At the ωB97M-V//ωB97X-D3(BJ) level, the gas-phase silylation Ni(acac)2 + Si2H6 → Ni(SiH3)(acac) + SiH3OC(CH3)(CHC(CH3)(O)) (acac: acetylacetonate) (remark: not checked against measurements; the saddle lies below the separated products; a ground state's spin is unsure) shows an activation enthalpy at 298 K (from separated reactants, triplet path) of 80.3 kJ/mol.